When cubic CdSe(110) on top of rhombohedral GeTe(11-20) is calculated with r²SCAN+rVV10 with HSE06 band edges, the valence band offset (CdSe relative to GeTe) is -1.44 eV and the conduction band offset (CdSe relative to GeTe) is -0.754 eV. We ran r²SCAN+rVV10 on FePt(001) deposited on AlP(100) and found that its shortest interfacial contact distance is 2.38 Å and its potential step due to the interface dipole is 0.261 eV.